According to PBEsol+DMFT, a Mo substitutional on Ti in cubic ordered Hf₀.₅Ti₀.₅Mn₂ (F-43m) (substitution level 1/4) has a largest lasting moment of a d shell in the paramagnet of 0.927 μB and a largest instantaneous moment of a d shell of 2.239 μB.
According to PBEsol+DMFT, a Cl substitutional on Se (next to 1 Pt and 2 Sn) in monoclinic Pt1 Se8 Sn2 V1 (P2/m) (substitution level 1/16) has a largest lasting moment of a d shell in the paramagnet of 1.891 μB and a largest instantaneous moment of a d shell of 2.345 μB.